{"formula": "SrNiSi", "sg": "P4/nmm, no. 129", "xc": "r2SCAN+rVV10", "E_form [eV/atom]": -0.51}
{"formula": "YRuSi3", "sg": "I4mm", "xc": "r²SCAN", "E_form [eV/atom]": -0.69}